Relaxed structures from a DFT study of these cases:
- the reaction Zr* + F* + CH3COOH(g) → Zr(CH3COO)* + HF(g) at the added Zr atom (originally bonded to 6 F) on β-ZrF4(100) with one added ZrF4 unit
- the reaction Zr(CH3COO)* + 3 F* → ZrF3(CH3COO)(g) at the added Zr atom (originally bonded to 6 F) on β-ZrF4(100) with one added ZrF4 unit
- the reaction Zr* + 4 F* → ZrF4(g) at the added Zr atom (originally bonded to 6 F) on β-ZrF4(100) with one added ZrF4 unit
- the reaction Zr* + 4 F* + CH3COOH(g) → ZrF3(CH3COO)(g) + HF(g) at the added Zr atom (originally bonded to 6 F) on β-ZrF4(100) with one added ZrF4 unit
- the etch reaction ZrF4(s) + CH3COOH(g) → ZrF3(CH3COO)(g) + HF(g) of bulk ZrF4 (C2/c)
- the added Zr atom (originally bonded to 6 F) carrying 1 CH3COO (the surface has 1 F fewer) on β-ZrF4(100) with one added ZrF4 unit

They can include metastable forms and reference structures, such as a clean host or a free molecule. Learned potentials proposed many of the starting structures, and made any amorphous part.

A slab (2 C, 131 F, 3 H, 2 O and 33 Zr atoms), relaxed in r2SCAN+rVV10 with the first 54 atoms held:
171
Lattice="12.5928 0 0 3.1541 12.1914 0 0 0 35" pbc="T T F"
F 8.293 0.229 6.013
F 3.203 1.425 6
F 3.574 6.325 6.014
F 11.076 7.521 6
F 10.513 4.226 6.604
F 6.764 6.041 6.618
F 5.794 10.322 6.604
F 14.638 12.137 6.617
F 1.495 4.386 6.896
F 9.369 10.482 6.896
F 5.878 0.895 7.079
F 13.751 6.991 7.079
F 4.005 3.724 7.285
F 11.879 9.819 7.285
Zr 4.113 1.719 7.613
Zr 2.83 5.574 7.57
Zr 11.987 7.815 7.613
Zr 10.704 11.67 7.57
F 10.845 2.102 8.087
F 6.126 8.197 8.088
F 8.74 5.354 8.188
F 4.021 11.45 8.188
F 11.486 5.972 8.32
F 6.767 12.068 8.32
F 4.787 5.819 8.4
F 12.66 11.915 8.4
Zr 11.532 0.152 8.48
Zr 10.416 4.125 8.471
Zr 6.812 6.248 8.48
Zr 5.697 10.221 8.471
F 7.436 0.999 9.049
F 2.662 2.151 9
F 2.717 7.094 9.049
F 10.536 8.247 9.001
F 0.376 1.393 9.327
F 5.309 2.244 9.284
F 8.855 3.015 9.265
F 12.305 3.808 9.312
F 6.688 4.335 9.289
F 8.249 7.488 9.327
F 13.182 8.34 9.285
F 4.135 9.111 9.265
F 7.586 9.904 9.312
F 14.561 10.431 9.289
F 2.225 4.56 9.396
F 10.1 10.656 9.396
F 10.72 0.757 10.428
Zr 7.088 2.545 10.386
Zr 1.327 2.974 10.4
F 10.132 5.055 10.414
F 6.001 6.853 10.428
Zr 2.369 8.641 10.386
Zr 9.201 9.069 10.4
F 5.413 11.15 10.414
F 6.198 0.965 11.45
F 1.815 1.184 11.452
F 8.641 1.642 11.484
F 3.104 3.311 11.472
F 5.618 3.488 11.544
F 8.029 4.052 11.466
F 14.101 7.058 11.462
F 9.709 7.3 11.454
F 3.934 7.752 11.511
F 10.989 9.465 11.45
F 13.494 9.595 11.519
F 3.313 10.147 11.481
F 8.689 10.754 11.525
F 12.28 2.448 11.555
F 13.385 4.625 11.565
F 7.56 8.559 11.568
Zr 9.386 5.395 12.343
F 12.208 0.087 12.397
Zr 10.61 1.468 12.359
F 10.3 3.492 12.373
F 7.498 6.194 12.359
Zr 5.896 7.561 12.373
F 5.58 9.586 12.407
Zr 4.664 11.482 12.35
F 11.391 5.699 12.743
F 6.668 11.81 12.747
F 12.962 11.785 12.742
F 5.088 5.7 12.765
Zr 4.294 3.814 13.147
F 2.68 5.156 13.078
F 12.524 7.905 13.142
Zr 12.183 9.914 13.143
F 4.604 1.789 13.186
Zr 13.384 5.988 13.198
F 10.564 11.276 13.158
Zr 8.68 12.077 13.168
F 6.892 1.283 13.939
F 10.494 8.911 13.872
F 8.247 10.116 13.919
F 1.51 0.643 13.971
F 9.308 1.789 13.962
F 2.639 2.825 14.023
F 8.649 4.321 14.015
F 9.387 6.735 13.982
F 2.224 7.276 14.016
F 4.603 7.902 14.031
F 14.182 9.719 13.973
F 11.822 1.907 14.062
F 6.216 3.675 14.051
F 13.103 4.089 14.112
F 7.087 7.921 14.106
F 3.969 10.421 14.097
F 4.871 0.169 15.142
Zr 0.984 2.296 15.136
Zr 7.823 2.727 15.099
F 4.103 4.607 15.069
F 12.599 6.352 15.084
Zr 8.881 8.461 15.081
Zr 3.082 8.8 15.108
F 12.139 10.632 15.094
F 9.791 10.337 15.762
F 8.178 0.879 16.106
F 13.879 8.293 16.083
F 0.181 0.671 16.179
F 2.649 1.348 16.231
F 6.059 2.266 16.195
F 9.573 3.074 16.161
F 10.546 7.844 16.217
F 1.931 3.72 16.317
F 8.213 6.835 16.263
F 3.532 7.092 16.293
F 4.858 9.262 16.322
F 7.42 4.298 16.405
F 12.142 3.094 16.461
F 7.588 9.223 16.503
F 15.207 10.279 16.513
Zr 3.334 5.117 17.012
Zr 11.17 11.193 16.997
Zr 4.54 1.172 17.067
F 5.383 5.495 17.101
F 14.039 5.912 17.113
F 13.267 11.868 17.104
Zr 12.419 7.283 17.172
F 11.469 5.475 17.348
F 4.101 3.19 17.384
F 12.148 9.444 17.384
F 6.886 11.444 17.408
F 6.28 0.102 17.501
Zr 7.289 5.786 17.848
Zr 15.136 11.846 17.846
Zr 10.715 3.503 17.964
F 6.232 7.615 17.968
Zr 6.011 9.675 17.953
F 9.154 4.885 18.146
F 9.809 9.917 18.088
F 4.495 11.283 18.063
F 11.809 1.558 18.441
F 9.378 2.341 18.698
F 13.414 7.639 18.744
F 3.381 5.308 18.878
F 10.923 7.598 18.867
F 4.367 1.19 18.951
F 8.398 7.111 19.043
O 11.58 11.632 19.005
F 7.638 9.6 19.326
F 6.709 4.882 19.395
F 4.986 9.287 19.489
F 14.644 11.068 19.498
F 11.575 4.004 19.573
Zr 9.505 8.721 19.718
C 11.407 11.258 20.198
O 10.774 10.198 20.511
H 8.985 0.914 20.945
C 12.001 12.081 21.282
F 9.181 8.223 21.513
H 12.985 11.655 21.5
H 11.399 12.021 22.185

A slab (2 C, 131 F, 3 H, 2 O and 33 Zr atoms), relaxed in r2SCAN+rVV10 with the first 54 atoms held:
171
Lattice="12.5928 0 0 3.1541 12.1914 0 0 0 35" pbc="T T F"
F 8.293 0.229 6.013
F 3.203 1.425 6
F 3.574 6.325 6.014
F 11.076 7.521 6
F 10.513 4.226 6.604
F 6.764 6.041 6.618
F 5.794 10.322 6.604
F 14.638 12.137 6.617
F 1.495 4.386 6.896
F 9.369 10.482 6.896
F 5.878 0.895 7.079
F 13.751 6.991 7.079
F 4.005 3.724 7.285
F 11.879 9.819 7.285
Zr 4.113 1.719 7.613
Zr 2.83 5.574 7.57
Zr 11.987 7.815 7.613
Zr 10.704 11.67 7.57
F 10.845 2.102 8.087
F 6.126 8.197 8.088
F 8.74 5.354 8.188
F 4.021 11.45 8.188
F 11.486 5.972 8.32
F 6.767 12.068 8.32
F 4.787 5.819 8.4
F 12.66 11.915 8.4
Zr 11.532 0.152 8.48
Zr 10.416 4.125 8.471
Zr 6.812 6.248 8.48
Zr 5.697 10.221 8.471
F 7.436 0.999 9.049
F 2.662 2.151 9
F 2.717 7.094 9.049
F 10.536 8.247 9.001
F 0.376 1.393 9.327
F 5.309 2.244 9.284
F 8.855 3.015 9.265
F 12.305 3.808 9.312
F 6.688 4.335 9.289
F 8.249 7.488 9.327
F 13.182 8.34 9.285
F 4.135 9.111 9.265
F 7.586 9.904 9.312
F 14.561 10.431 9.289
F 2.225 4.56 9.396
F 10.1 10.656 9.396
F 10.72 0.757 10.428
Zr 7.088 2.545 10.386
Zr 1.327 2.974 10.4
F 10.132 5.055 10.414
F 6.001 6.853 10.428
Zr 2.369 8.641 10.386
Zr 9.201 9.069 10.4
F 5.413 11.15 10.414
F 6.188 0.966 11.443
F 11.013 9.46 11.424
F 1.839 1.187 11.455
F 8.638 1.628 11.48
F 3.1 3.344 11.479
F 8.037 4.039 11.46
F 14.065 7.071 11.454
F 9.719 7.309 11.456
F 3.926 7.742 11.515
F 3.317 10.138 11.481
F 12.294 2.447 11.569
F 5.62 3.489 11.551
F 13.399 4.634 11.552
F 7.555 8.557 11.557
F 13.505 9.584 11.55
F 8.688 10.732 11.552
Zr 9.389 5.397 12.326
F 7.496 6.182 12.321
F 12.225 0.087 12.361
Zr 10.611 1.467 12.36
F 10.31 3.489 12.357
Zr 5.894 7.559 12.38
F 5.581 9.585 12.408
Zr 4.668 11.479 12.352
F 5.082 5.703 12.79
F 11.389 5.696 12.765
F 6.675 11.793 12.775
F 12.991 11.784 12.77
F 2.676 5.176 13.146
Zr 12.166 9.915 13.126
F 10.594 11.337 13.081
F 4.598 1.791 13.18
Zr 4.286 3.815 13.159
Zr 13.387 5.988 13.196
F 12.464 7.898 13.211
Zr 8.688 12.093 13.167
F 10.423 9.008 13.833
F 9.291 1.812 13.947
F 2.218 7.393 13.914
F 1.507 0.624 13.978
F 6.886 1.295 13.973
F 2.621 2.814 13.996
F 6.213 3.672 14.045
F 13.054 4.008 14.028
F 8.651 4.333 13.976
F 9.37 6.721 13.975
F 8.352 10.21 14.048
F 11.797 1.829 14.087
F 4.632 7.926 14.063
F 7.145 7.91 14.053
F 14.085 9.759 14.07
F 3.934 10.4 14.092
Zr 0.975 2.299 15.121
Zr 7.828 2.775 15.086
F 4.104 4.52 15.1
F 12.83 6.227 15.116
Zr 8.909 8.419 15.113
Zr 3.055 8.799 15.131
F 11.993 10.694 15.087
F 4.921 0.229 15.167
F 10.761 7.719 15.891
F 8.218 0.947 16.112
F 9.57 3.136 16.129
F 0.261 0.662 16.224
F 2.683 1.41 16.218
F 3.454 7.003 16.182
F 13.87 8.282 16.2
F 7.354 9.221 16.215
F 6.123 2.312 16.295
F 1.87 3.8 16.274
F 7.445 4.431 16.283
F 9.771 10.025 16.252
F 12.123 3.041 16.458
F 8.347 6.934 16.464
F 4.729 9.175 16.474
F 15.159 10.343 16.462
Zr 3.305 5.118 17.039
F 5.36 5.524 17.042
Zr 11.247 11.284 16.968
Zr 4.562 1.199 17.068
F 13.289 11.911 17.122
Zr 12.328 7.264 17.226
F 11.462 5.412 17.293
F 4.052 3.189 17.42
F 14.04 5.964 17.376
F 12.031 9.479 17.423
F 6.87 11.482 17.365
F 9.447 12.184 17.457
Zr 7.246 5.722 17.893
Zr 6.16 9.648 17.925
Zr 15.191 11.829 17.87
Zr 10.705 3.473 17.96
F 6.241 7.573 17.992
F 4.489 11.162 18.145
F 9.137 4.852 18.159
F 10.486 7.636 18.378
F 11.839 1.531 18.476
F 9.37 2.264 18.614
F 8.087 9.395 18.697
F 3.5 5.341 18.895
F 4.48 1.168 18.952
F 12.988 7.627 18.959
O 11.488 11.585 18.997
F 6.597 4.455 19.122
F 8.106 6.767 19.475
F 14.583 10.986 19.453
F 11.555 3.984 19.565
F 5.595 9.46 19.711
Zr 9.415 8.266 20.093
C 11.313 10.995 20.105
O 10.629 9.939 20.174
H 9.041 0.411 21.173
F 10.458 7.126 21.173
C 11.946 11.556 21.322
F 8.227 8.892 21.432
H 12.869 10.994 21.488
H 11.302 11.409 22.186

A slab (2 C, 131 F, 3 H, 2 O and 33 Zr atoms), relaxed in r2SCAN+rVV10 with the first 54 atoms held:
171
Lattice="12.5928 0 0 3.1541 12.1914 0 0 0 35" pbc="T T F"
F 8.293 0.229 6.013
F 3.203 1.425 6
F 3.574 6.325 6.014
F 11.076 7.521 6
F 10.513 4.226 6.604
F 6.764 6.041 6.618
F 5.794 10.322 6.604
F 14.638 12.137 6.617
F 1.495 4.386 6.896
F 9.369 10.482 6.896
F 5.878 0.895 7.079
F 13.751 6.991 7.079
F 4.005 3.724 7.285
F 11.879 9.819 7.285
Zr 4.113 1.719 7.613
Zr 2.83 5.574 7.57
Zr 11.987 7.815 7.613
Zr 10.704 11.67 7.57
F 10.845 2.102 8.087
F 6.126 8.197 8.088
F 8.74 5.354 8.188
F 4.021 11.45 8.188
F 11.486 5.972 8.32
F 6.767 12.068 8.32
F 4.787 5.819 8.4
F 12.66 11.915 8.4
Zr 11.532 0.152 8.48
Zr 10.416 4.125 8.471
Zr 6.812 6.248 8.48
Zr 5.697 10.221 8.471
F 7.436 0.999 9.049
F 2.662 2.151 9
F 2.717 7.094 9.049
F 10.536 8.247 9.001
F 0.376 1.393 9.327
F 5.309 2.244 9.284
F 8.855 3.015 9.265
F 12.305 3.808 9.312
F 6.688 4.335 9.289
F 8.249 7.488 9.327
F 13.182 8.34 9.285
F 4.135 9.111 9.265
F 7.586 9.904 9.312
F 14.561 10.431 9.289
F 2.225 4.56 9.396
F 10.1 10.656 9.396
F 10.72 0.757 10.428
Zr 7.088 2.545 10.386
Zr 1.327 2.974 10.4
F 10.132 5.055 10.414
F 6.001 6.853 10.428
Zr 2.369 8.641 10.386
Zr 9.201 9.069 10.4
F 5.413 11.15 10.414
F 6.186 0.966 11.442
F 11.013 9.461 11.424
F 1.839 1.187 11.455
F 8.637 1.628 11.48
F 3.101 3.344 11.478
F 8.037 4.038 11.46
F 14.066 7.071 11.454
F 9.719 7.309 11.456
F 3.926 7.742 11.515
F 13.505 9.585 11.549
F 3.317 10.138 11.48
F 12.294 2.447 11.57
F 5.621 3.488 11.554
F 13.399 4.633 11.553
F 7.555 8.558 11.556
F 8.689 10.733 11.551
Zr 9.389 5.397 12.326
F 7.496 6.181 12.318
F 12.225 0.087 12.361
Zr 10.611 1.467 12.36
F 10.31 3.489 12.358
Zr 5.894 7.559 12.379
F 5.582 9.585 12.408
Zr 4.668 11.478 12.352
F 5.082 5.702 12.79
F 11.389 5.696 12.764
F 6.676 11.793 12.776
F 12.991 11.784 12.77
F 2.676 5.176 13.144
Zr 12.167 9.915 13.126
F 10.594 11.337 13.084
F 4.596 1.791 13.184
Zr 4.285 3.815 13.16
Zr 13.387 5.987 13.197
F 12.466 7.897 13.209
Zr 8.689 12.093 13.167
F 10.425 9.007 13.833
F 9.293 1.813 13.947
F 2.219 7.389 13.917
F 1.507 0.622 13.978
F 6.887 1.301 13.965
F 2.617 2.815 13.992
F 13.052 4.01 14.032
F 8.648 4.333 13.976
F 9.371 6.72 13.975
F 7.146 7.906 14.05
F 8.352 10.209 14.042
F 11.798 1.827 14.088
F 6.211 3.676 14.05
F 4.632 7.924 14.062
F 14.086 9.756 14.067
F 3.933 10.399 14.09
Zr 0.976 2.298 15.121
Zr 7.827 2.776 15.086
F 4.1 4.518 15.103
F 12.827 6.229 15.116
Zr 8.909 8.419 15.111
Zr 3.055 8.798 15.132
F 11.996 10.692 15.087
F 4.932 0.228 15.169
F 10.759 7.719 15.894
F 8.216 0.944 16.105
F 9.57 3.137 16.127
F 0.268 0.663 16.228
F 2.691 1.412 16.211
F 3.459 6.999 16.186
F 13.874 8.28 16.201
F 7.348 9.223 16.199
F 9.771 10.027 16.247
F 6.124 2.311 16.298
F 1.871 3.796 16.278
F 7.446 4.428 16.291
F 12.122 3.039 16.459
F 8.344 6.938 16.463
F 4.726 9.178 16.468
F 15.156 10.346 16.457
Zr 3.303 5.115 17.044
Zr 11.248 11.283 16.967
Zr 4.563 1.197 17.071
F 5.361 5.506 17.055
F 13.289 11.915 17.115
Zr 12.329 7.263 17.225
F 11.466 5.409 17.293
F 6.869 11.48 17.35
F 4.052 3.184 17.431
F 14.04 5.961 17.373
F 12.032 9.478 17.418
F 9.451 12.184 17.462
Zr 7.246 5.726 17.896
Zr 6.161 9.649 17.915
Zr 15.189 11.828 17.869
Zr 10.702 3.474 17.959
F 6.23 7.575 17.975
F 4.487 11.157 18.144
F 9.141 4.863 18.158
F 10.493 7.63 18.382
F 11.832 1.528 18.478
F 9.362 2.268 18.608
F 8.099 9.392 18.664
F 3.494 5.339 18.9
F 4.47 1.143 18.955
F 12.993 7.624 18.958
O 11.497 11.582 18.997
F 6.622 4.48 19.16
F 14.573 10.981 19.447
F 8.09 6.793 19.469
F 11.542 3.983 19.571
F 5.619 9.473 19.71
Zr 9.413 8.28 20.083
C 11.366 10.965 20.096
O 10.709 9.892 20.158
H 9.304 0.287 21.119
F 10.344 7.073 21.194
C 11.989 11.52 21.321
F 8.255 9.034 21.383
H 12.733 10.803 21.676
H 11.228 11.611 22.096

A molecule (2 C, 3 F, 3 H, 2 O and 1 Zr atoms), relaxed in r2SCAN+rVV10:
11
pbc="F F F"
Zr 1.919 0.174 0.36
F 2.206 1.206 1.927
F 2.844 -1.447 0.73
F 2.819 0.846 -1.169
O 0.123 -1.032 0.148
C -0.602 -0.008 -0.118
C -2.054 -0.167 -0.387
O -0.03 1.124 -0.139
H -2.184 -0.84 -1.236
H -2.523 -0.648 0.472
H -2.519 0.793 -0.588
